- UGd₂N₄ in Pbam, No. 55: r2SCAN shifted to the HSE06 gap refractive index at 589 nm (along a) 2.98, refractive index at 589 nm (along b) 3.01, refractive index at 589 nm (along c) 2.95
- Pt₉Ca₂Sr in R3̄m, No. 166: r²SCAN interband ε2 (0.5 eV) 65, interband ε2 (0.75 eV) 57, interband ε2 (1 eV) 53, interband ε2 (1.25 eV) 42, interband ε2 (1.5 eV) 34, interband ε2 (2 eV) 24
- Al₂Zr₃Sc₃ in Pmmm, No. 47: r²SCAN energy of formation -0.27 eV/atom
- La5AsSe4 in I4/mmm: r2SCAN+rVV10 mean interband ε2 from 800 to 2500 nm 3.2
- C₆H₅FN₂O₂ in P2₁/c, No. 14: HSE computed band gap 3.53 eV
- Mn2PdPt in I4/mmm: r²SCAN electrons per atom (filled shells, Mn 3d) 5.4, band centre from the Fermi level (filled shells, Mn 3d) -3.88 eV, electrons per atom (filled shells, Pd 4d) 9.4, band centre from the Fermi level (filled shells, Pd 4d) -3.87 eV, electrons per atom (filled shells, Pt 5d) 9.2, band centre from the Fermi level (filled shells, Pt 5d) -4.01 eV
- AuBa₃Si₂ in P2₁/c, No. 14: r²SCAN net spin moment (with spin-orbit coupling) 0.60 μB per formula unit
- Cd2CoBr6 in P-31m: HSE sizes of the largest moments within atomic spheres (Co) 2.69 μB
- InY₃Te₆ in Cmc2₁, No. 36: r2SCAN+rVV10 shifted to the HSE06 gap refractive index at long wavelengths 2.99, electronic permittivity 8.95, refractive index at 589 nm 3.54, birefringence at long wavelengths 0.121, birefringence at 589 nm 0.293, onset of direct absorption at 1 per μm 1.71 eV
- VSrKO₄ in P2₁2₁2₁, No. 19: r²SCAN electron mass (along a) 11 m_e, electron mass (along c) 19 m_e, electron mass (along b) 20 m_e
- Mg2Rh5BeB2 in P4/mbm: r²SCAN reflectance (450 nm) 47 %, reflectance (550 nm) 47 %, reflectance (633 nm) 53 %, reflectance (650 nm) 55 %
- Cu₃Sc in R3̄m, No. 166: r²SCAN unscreened plasma energy of free electrons 4.34 eV, least unscreened plasma energy over polarisations 4.13 eV, lowest plasmon 12.62 eV, plasmonic quality −ε1/ε2 at 633 nm 0.56, sunlight absorbed by an opaque piece 33 %, daylight through a 10 nm film 36 %
- PdNiY₆ in Pmc2₁, No. 26: r²SCAN mean Bader charge (Y) 0.90 e, mean Bader charge (Ni) -2.68 e, mean Bader charge (Pd) -2.72 e
- RuCoBaGe₂ in I4̄m2, No. 119: r²SCAN quadrupole coupling size (Co) 8.47 MHz, highest NQR line (Co) 1.80 MHz, field gradient Vzz (Ru) 3.07 ×10²¹ V/m², field gradient's asymmetry (Ru) 0.09, quadrupole coupling size (Ru) 34.2 MHz, highest NQR line (Ru) 10.2 MHz
- WCr₂MnO₈ in Cmmm, No. 65: r2SCAN+U net moment 0.00 μB/atom
- Cs₃B₃O₄(OH)₄·2H₂O in Cmc2₁, No. 36: r2SCAN shifted to the HSE06 gap onset of direct absorption at 1 per μm 6.89 eV, computed onset above band gap 0.78 eV, onset of direct absorption at 10 per μm 8.05 eV, direct absorption at 589 nm 0.00 per μm, efficiency of an ideal solar cell 0.5 μm thick by direct absorption 0.0 %